When the ordered Hf0.5Zr0.5O2(101) surface (P2_1) is calculated with r2SCAN, the surface energy is 1.69 J/m2.
When the half-Heusler ZrPdPb(100) surface (F-43m) is calculated with r2SCAN+rVV10, the surface energy is 1.73 J/m2.
When the bismuth bromide(001) surface (C2/m) is calculated with optB86b-vdW, the surface energy is 0.12 J/m2.
We ran r2SCAN on the LaPtGe(101) surface (Pnma) and found that its surface energy is 0.78 J/m2.
When the (110) surface of Cs2YbCl4 (I4/mmm) is calculated with r2SCAN+rVV10 (remark: may be polar), the surface energy is 0.51 J/m2.
When the La3PbO(221) surface (Pm-3m) is calculated with r2SCAN, the surface energy is 0.90 J/m2.
We ran PBE on the (100) surface of BaMo4P4 (Cmmm) and found that its surface energy is 0.58 J/m2.
When the (10-13) surface of AcPdGe (P-6m2) is calculated with r2SCAN, the surface energy is 0.94 J/m2.
We ran r2SCAN on the (0001) surface of hexagonal Mg2Ni (P6222) (no spin) and found that its surface energy is 1.20 J/m2.
When the La2IrAg(111) surface (Fm-3m) is calculated with PBE, the surface energy is 0.74 J/m2.
When the LaThAu(101) surface (Pnma) is calculated with r2SCAN+rVV10, the surface energy is 1.13 J/m2.
We ran r2SCAN on the (01-11) surface of Ac2O3 (P-3m1) and found that its surface energy is 0.71 J/m2.
We ran r2SCAN on the BaIr2GeSi(001) surface (I4mm) and found that its surface energy is 0.82 J/m2.
We ran PBE on the Re2Al(103) surface (I4/mmm) and found that its surface energy is 2.70 J/m2.
When the BaInSiH(01-12) surface (P3m1) is calculated with r2SCAN+rVV10 (remark: may be polar), the surface energy is 0.92 J/m2.
We ran r2SCAN on the (11-20) surface of LiLa2VO6 (R-3) and found that its surface energy is 0.85 J/m2.